Calculated properties

## orthorhombic IrRhB (Fdd2)
r2SCAN results
magnetic moment per atom: 0.09 μB per atom

## triclinic Mn₂MgNaO₄ (P1̄)
r2SCAN+U results
magnetic moment per atom: 0.00 μB per atom

## orthorhombic Sn₄Fe₄Zr₃ (Pnma)
r2SCAN results
magnetic moment per atom: 0.00 μB per atom

## NiRh6Ga (C2/m)
r2SCAN results
magnetic moment per atom: 0.21 μB per atom

## orthorhombic VZr₁₁O₂₄ (Pmm2)
r2SCAN+U results
magnetic moment per atom: 0.03 μB per atom

## cubic USr₆O₈ (Fm3̄m)
r2SCAN+U results
magnetic moment per atom: 0.13 μB per atom

## monoclinic CoSr₂PN (P2₁/m)
r2SCAN results
magnetic moment per atom: 0.00 μB per atom

## monoclinic Ni₄Mn₃Zr₂ (C2/m)
r2SCAN results
magnetic moment per atom: 0.00 μB per atom